Computed values

compound	case	method	remark	smallest bond length between Si of the adsorbate and Co of the surface [Å]	shortest Si-Si bond length at the adsorbate/surface interface [Å]	maximum Si-H bond length within the adsorbate [Å]	d_Si–Si of the adsorbed species [Å]
SiH3SiH2 adsorbed on Si-terminated CoSi2(111) precovered with 2.7 Me-amd per nm²	1.49 nm² cell, Me-amd: N,N'-dimethylacetamidinate	rev-vdW-DF2	the layer rearranges into a higher form than its reference, and a lower one may exist; the layer has a lower arrangement that the search missed	2.32	2.55	1.52	2.37